Calculated properties

crystal	symmetry	case	functional	result	experimental value
In₂Al₅Sb₇	Imm2, No. 44	silicon incorporated on the antimony sublattice (Si_Sb) (site 1 of 4), on 1 of 14 sublattice sites	r2SCAN meta-GGA	unit-cell parameter a 4.405 Å; cell parameter along the b axis 30.96 Å; unit-cell parameter c 6.245 Å; average nearest-neighbor distance at the 4-coordinate dopant site 2.517 Å; volume change per atom -1.744 %	-
BaGaBO₃F₂	P6₃/m, No. 176	sodium incorporated on the barium sublattice (Na_Ba), on 1 of 6 sublattice sites	r2SCAN meta-GGA	unit-cell parameter a 4.892 Å; unit-cell parameter c 9.583 Å; average nearest-neighbor distance at the 12-coordinate dopant site 2.951 Å; volume change per atom 0.102 %	-
Nb2Mn3Al	P63/mmc	Zr substituting for Nb, 1 in 12	DFT (PBEsol)	unit-cell parameter a 4.826 Å; unit-cell parameter c 7.993 Å; average nearest-neighbor distance at the 16-coordinate dopant site 2.894 Å; volume change per atom 0.650 %	-
half-Heusler ZrNiGe	F4̄3m, No. 216	antimony incorporated on the germanium sublattice (Sb_Ge), on 1 of 8 sublattice sites	r2SCAN meta-GGA	unit-cell parameter a 5.889 Å; average nearest-neighbor distance at the 4-coordinate dopant site 2.582 Å; volume change per atom 1.692 %	-
Li₂IrCl₆ (lithium hexachloroiridate(IV))	R3̄, No. 148	-	r²SCAN+rVV10	unit-cell parameter a 6.160 Å; unit-cell parameter c 16.81 Å; ρ 3.776 g cm⁻³; nearest-neighbor distance averaged over all atoms 2.370 Å; average layer spacing d_avg 5.603 Å	-
Ga₆AlP₇	Imm2, No. 44	selenium incorporated on the phosphorus sublattice (Se_P) (site 4 of 4), on 1 of 14 sublattice sites	r2SCAN meta-GGA	unit-cell parameter a 3.862 Å; cell parameter along the b axis 27.08 Å; unit-cell parameter c 5.486 Å; average nearest-neighbor distance at the 4-coordinate dopant site 2.538 Å; volume change per atom 0.944 %	-
Zr₂Pd₄ZnAl	P3̄m1, No. 164	indium incorporated on the palladium sublattice (In_Pd) (next to 4 Pd, 3 Zn and 4 Zr), on 1 of 16 sublattice sites	r2SCAN meta-GGA	unit-cell parameter a 4.319 Å; unit-cell parameter c 8.545 Å; average nearest-neighbor distance at the 11-coordinate dopant site 2.871 Å; volume change per atom 1.410 %	-
SnGe₂Si₄	P1, No. 1	gallium incorporated on the germanium sublattice (Ga_Ge) (site 3 of 4), on 1 of 8 sublattice sites	r2SCAN meta-GGA	unit-cell parameter a 3.922 Å; cell parameter along the b axis 6.941 Å; unit-cell parameter c 12.16 Å; average nearest-neighbor distance at the 4-coordinate dopant site 2.451 Å; volume change per atom -0.136 %	-
hexagonal tungsten disilicide	-	sodium incorporated on the tungsten sublattice (Na_W), on 1 of 9 sublattice sites	r2SCAN meta-GGA	unit-cell parameter a 4.643 Å; unit-cell parameter c 6.563 Å; average nearest-neighbor distance at the 10-coordinate dopant site 2.664 Å; volume change per atom 1.979 %	-
MgRh₂Zn₂	-	(100)-oriented slab, around 14 Å in thickness, indices relative to the ordered structure's axes	DFT (PBEsol)	unit-cell parameter a 3.035 Å; cell parameter along the b axis 6.888 Å; nearest-neighbor distance averaged over all atoms 2.550 Å; vertical distance between the top and bottom atoms 12.89 Å	-
Zn₃S₂Te	P6₃mc, No. 186	selenium incorporated on the tellurium sublattice (Se_Te), on 1 of 6 sublattice sites	r2SCAN meta-GGA	unit-cell parameter a 3.965 Å; unit-cell parameter c 19.48 Å; average nearest-neighbor distance at the 4-coordinate dopant site 2.429 Å; volume change per atom -1.403 %	-
AgBC₄N₄ (silver tetracyanoborate)	P4̄3m, No. 215	chromium incorporated on the silver sublattice (Cr_Ag), on 1 of 4 sublattice sites	r2SCAN meta-GGA	unit-cell parameter a 5.683 Å; average nearest-neighbor distance at the 4-coordinate dopant site 2.038 Å; volume change per atom -3.160 %	-
VTe₂ (vanadium ditelluride)	R3m, No. 160	-	r²SCAN+D3(BJ)	unit-cell parameter a 3.615 Å; unit-cell parameter c 20.49 Å; ρ 6.579 g cm⁻³; nearest-neighbor distance averaged over all atoms 2.706 Å; average layer spacing d_avg 6.829 Å	-
ζ′-Au₅Sn	-	platinum incorporated on the tin sublattice (Pt_Sn), x_Pt = 12.5%	r2SCAN meta-GGA	unit-cell parameter a 5.104 Å; unit-cell parameter c 14.55 Å; average nearest-neighbor distance at the 12-coordinate dopant site 2.906 Å; volume change per atom -0.862 %	-
CdSnO₃ (cadmium metastannate)	R32, No. 155	gallium incorporated on the cadmium sublattice (Ga_Cd), on 1 of 6 sublattice sites	r2SCAN meta-GGA	unit-cell parameter a 5.530 Å; unit-cell parameter c 14.48 Å; average nearest-neighbor distance at the 6-coordinate dopant site 2.097 Å; volume change per atom -1.651 %	-
RbICl	P-1	-	r2SCAN meta-GGA	unit-cell parameter a 4.624 Å; cell parameter along the b axis 4.648 Å; unit-cell parameter c 11.81 Å; ρ 3.312 g cm⁻³; nearest-neighbor distance averaged over all atoms 3.040 Å; shortest interatomic distance 2.769 Å	-
CdZn₃Se₂Te₂	Cm, No. 8	-	HSE06 hybrid DFT	unit-cell parameter a 15.79 Å; cell parameter along the b axis 4.260 Å; unit-cell parameter c 7.395 Å; ρ 5.447 g cm⁻³; nearest-neighbor distance averaged over all atoms 2.540 Å; interaxial angle β in the conventional cell 117.8 °	-
ZrPt₅As	P4/mmm, No. 123	tin incorporated on the arsenic sublattice (Sn_As), on 1 of 4 sublattice sites	r2SCAN meta-GGA	unit-cell parameter a 4.030 Å; unit-cell parameter c 7.290 Å; average nearest-neighbor distance at the 8-coordinate dopant site 2.652 Å; volume change per atom 1.669 %	-
Ge3PO4F3	P1	S substituting for O (site 3 of 4), 6.25% S	DFT (PBEsol)	unit-cell parameter a 4.636 Å; cell parameter along the b axis 6.865 Å; unit-cell parameter c 7.055 Å; mean shortest interatomic distance from the doping site 2.030 Å; volume change per atom 2.366 %	-
La₂Ir₄InGa₃	P4̄m2, No. 115	ruthenium incorporated on the iridium sublattice (Ru_Ir) (site 1 of 3), x_Ru = 5%	r2SCAN meta-GGA	unit-cell parameter a 4.342 Å; unit-cell parameter c 10.43 Å; average nearest-neighbor distance at the 4-coordinate dopant site 2.478 Å; volume change per atom 0.085 %	-
MgPd₂Ga	P6₃/mmc, No. 194	-	r2SCAN meta-GGA	unit-cell parameter a 4.256 Å; unit-cell parameter c 8.432 Å	-
β-indium monoselenide	-	-	r²SCAN+D3(BJ)	unit-cell parameter a 4.020 Å; unit-cell parameter c 17.04 Å	a = 4, c = 16.62 Å (β, exfoliated flakes, X-ray diffraction)
BeZn₃Te₄	P4̄3m, No. 215	-	DFT (PBEsol)	unit-cell parameter a 5.955 Å; ρ 5.626 g cm⁻³; nearest-neighbor distance averaged over all atoms 2.522 Å; average distance d_avg from Te to the 4 nearest atoms 2.580 Å	-
β-tungsten diphosphide	-	aluminum incorporated on the tungsten sublattice (Al_W), x_Al = 8.33%	r2SCAN meta-GGA	unit-cell parameter a 3.208 Å; cell parameter along the b axis 11.19 Å; unit-cell parameter c 4.983 Å; average nearest-neighbor distance at the 7-coordinate dopant site 2.555 Å; volume change per atom 0.792 %	-